amorphous HfO$_2$ surface with F at an areal density of 6.7 atoms/nm², surface Hf atom (bonded to 3 O and 3 F, and to F of the adsorbate; 2.7 Å below the adsorbate-free surface's top heavy atom) beside intact adsorbed HF, 0.84 nm⁻² coverage by HSE06 ΔSCF on r²SCAN+rVV10 geometries (remark: its lab check passed, but had no case like this; one small patch, and a learned potential made the glass; the surface is metastable, as it has a lower form; at best metastable, as a reacted form is lower; a bond of the surface opens; less sure for a transition metal in a compound) → Hf 4f7/2 binding energy shift relative to the substrate peak 0.85 eV